Simulation summary

Au2BaSe2SiTe2 (C2); HSE12s; polycrystalline transverse sound velocity: 1.165 km/s; Debye temperature derived from elastic moduli: 123.6 K
AuBr2ClNa4 (P2/m); PBEsol; polycrystalline transverse sound velocity: 1.691 km/s; Debye temperature derived from elastic moduli: 191.3 K
magnesium aluminum indium selenide MgAlInSe4 (Imma); PET-OMAD-S (machine-learned potential); polycrystalline transverse sound velocity: 2.067 km/s; Debye temperature derived from elastic moduli: 240.4 K
wurtzite MgSe (P63mc); r²SCAN; polycrystalline transverse sound velocity: 2.319 km/s; Debye temperature derived from elastic moduli: 261.2 K
aluminum gallium nitride AlGa2N3 (Imm2); r²SCAN; polycrystalline transverse sound velocity: 4.767 km/s; Debye temperature derived from elastic moduli: 707.3 K
Pd-In-Ga-Sn compound Pd4In3GaSn4 (P-43m); PET-OMat-S (machine-learned potential); polycrystalline transverse sound velocity: 1.395 km/s; Debye temperature derived from elastic moduli: 166.6 K
Cd2Cs4S3Se (Cm); MACE-MPA-0 (machine-learned potential); polycrystalline transverse sound velocity: 1.231 km/s; Debye temperature derived from elastic moduli: 123.7 K
CdSSeTeZn2 (Cm); HSE06; polycrystalline transverse sound velocity: 2.106 km/s; Debye temperature derived from elastic moduli: 237.7 K
Li2S2SeSi (Cc); SevenNet-l3i5 (machine-learned potential); polycrystalline transverse sound velocity: 2.362 km/s; Debye temperature derived from elastic moduli: 282.6 K
Mg-Ru-Ga compound MgRuGa (Pmmm); HSE06; polycrystalline transverse sound velocity: 3.061 km/s; Debye temperature derived from elastic moduli: 388.0 K
Cs2AgAuCd2Se4 (C2/m); SevenNet-0 (machine-learned potential); polycrystalline transverse sound velocity: 0.936 km/s; Debye temperature derived from elastic moduli: 97.01 K
Li3OPSe3 (Cm); PBEsol; polycrystalline transverse sound velocity: 2.007 km/s; Debye temperature derived from elastic moduli: 250.1 K